First-principles data

When VCr2MgB4 [No. 47] is calculated with DFT-r2SCAN, the formation energy is -0.4 eV per atom.
We ran GW (G0W0@r²SCAN) on ramsdellite TiO2 [No. 62] (+2% biaxial strain in the (100) plane) and found that its calculated band gap is 4.0 eV. Measurements on unstrained TiO2 (anatase, I41/amd) find a band gap of 3.2 eV (bulk).
When Cr3Hf2Ta3C8 [No. 10] (+4.5% uniaxial strain along [001], other dimensions held) is calculated with DFT-r2SCAN, the density of states within about 0.4 eV of the Fermi level is 0.318 states/eV per atom, the spin polarisation near the Fermi level is 40.90 % and the largest spin moment on one atom is 2.508 μB.
When MgMnH6 [No. 149] is calculated with PBEsol+SOC (remark: not the ground state), the magnetic moment is 0.4 μB per atom.
When Ni5SnS2 [No. 139] is calculated with rev-vdW-DF2, the formation energy is -0.4 eV per atom.
We ran DFT-r2SCAN on Al4InGaP4As2 [Cm] (+3% uniaxial strain along [001]) and found that its electron effective mass is 0.35 electron masses.
We ran r²SCAN-L on Sc5GaTe4 [No. 87] and found that its density of states within about 0.2 eV of the Fermi level is 0.540 states/eV per atom.
When CdF2 [No. 62] (+3% biaxial strain in the (010) plane, other dimensions held) is calculated with DFT-r2SCAN, the hole mass (harmonic mean over directions) is 5.633 m_e, the energy relative to the unstrained cell is 12.81 meV/atom and the mean in-plane stress, positive in tension is 5.827 GPa.
When Rb2InBiBr6 [No. 225] is calculated with DFT (LDA), the lowest optical phonon at the zone centre (negative if imaginary) is -36.58 cm⁻¹.
When RbKCuAs [No. 11] is calculated with DFT-r2SCAN, the volume is 29 Å³ per atom.
When V4Nb4Mo [No. 139] is calculated with PET-OMat-S (machine-learned potential), the elastic constant C11 is 228.8 GPa, the elastic constant C12 is 139.4 GPa, the elastic constant C13 is 139.0 GPa, the elastic constant C33 is 230.5 GPa and the elastic constant C44 is -9.69 GPa.
We ran DFT-r2SCAN on eta-AuSn4 [Ccce] (+1% uniaxial strain along [010]) and found that its longest distance from Sn to its first shell of neighbours is 3.078 Å and its mean transverse strain is -0.314 %.